Simulation summary

1. tetragonal YCo<sub>2</sub>Ge<sub>2</sub> (I4/mmm): r2SCAN density ρ 7.54 g/cm^3
2. hexagonal lithium cesium tungstate (CsLiWO<sub>4</sub>) (P6<sub>3</sub>): PBE density ρ 4.48 g/cm^3, energy relative to the most stable decomposition products 11 meV per atom, cohesive energy of the solid 5.60 eV/atom
3. NbIBr3 (C2): HSE06 calculated min. direct gap 1.32 eV
4. hexagonal iron triiodide (FeI<sub>3</sub>) (P6<sub>3</sub>/mcm): r²SCAN+rVV10 E<sub>AFM</sub> − E<sub>FM</sub> at the same geometry -45.5 meV per magnetic atom, change in E<sub>AFM</sub> − E<sub>FM</sub> per 1% volume expansion 2.30 meV per magnetic atom, relative volume excess of the ferromagnetic state over the antiparallel spin state 1.87 %, ratio of local moment magnitudes in the ferromagnetic state to those in the antiferromagnetic state 1.01, relative reduction in E<sub>FM</sub> − E<sub>AFM</sub> at ΔV/V = +1% 5.1 %, stabilisation energy of antiparallel over parallel spin order on the same fixed structure 45 meV per magnetic atom
5. MnHfBr6 (P-31c): PBEsol+DMFT at 600 K proportion of states on the magnetic ions at that gap's poorer edge 0.0 %
6. elpasolite Cs2KLuF6: PBE density ρ 4.54 g/cm^3, energy relative to the most stable decomposition products -36 meV per atom, cohesive energy of the solid 4.66 eV/atom
7. orthorhombic BaNiSb<sub>2</sub> (Pmma): r2SCAN formation enthalpy -0.57 eV/atom
8. TiVO4 (Pnc2): HSE06 calculated energy band gap 1.70 eV
9. hexagonal FeNiSi (P-62m): r2SCAN volume 11.5 Å³ per atom
10. cubic Ni6FeMgH2 (Fm-3m): r2SCAN largest site-resolved magnetic moment 3.41 μB, magnetic polarization J 0.69 T, spin polarization ratio at the Fermi energy (absolute value) 76 %, energetic preference for ferromagnetism over the lowest-lying alternative ordering 107.2 meV per magnetic atom
11. monoclinic copper germanium selenide (Cu<sub>2</sub>GeSe<sub>3</sub>) (Cc): PBE magnetic moment 0.00 μB per atom
12. monoclinic Bi<sub>2</sub>ThSbO<sub>4</sub>F<sub>5</sub> (P2<sub>1</sub>/m): HSE06 calculated energy band gap 4.28 eV
13. YSc2Ir (Pnma): r2SCAN density ρ 6.63 g/cm^3, energy relative to the most stable decomposition products 48 meV per atom, cohesive energy of the solid 5.45 eV/atom, electronic density of states at the Fermi level N(E<sub>F</sub>) 0.94 per eV per atom
14. tetragonal Li<sub>2</sub>MgF<sub>4</sub> (P4<sub>1</sub>22): HSE06 calculated min. direct gap 10.21 eV
15. Zn2FeInO5 (P63/mmc): r²SCAN+U μ₀M (noncollinearity allowed) 0.00 T, net magnetic moment per magnetic atom with unconstrained spin directions 0.00 μB
16. hexagonal Ba<sub>2</sub>MnTcO<sub>6</sub> (P6<sub>3</sub>mc): r2SCAN volume 13.3 Å³ per atom